## dissociation of cyclo[CH₂CH₂CH₂CH₂CH₂]* into cyclo[CH₂CH₂CH₂CH₂CH]* and H* on the Si-terminated (112) surface of tetragonal MoSi₂
rev-vdW-DF2 results
C-H distance in the transition state (breaking bond): 1.47 Å
magnitude of the transition state's imaginary frequency (rigid slab): 1319 cm-1
net Bader charge on the adsorbate in the transition state: -0.40 e
zero-point correction to the forward barrier: -0.15 eV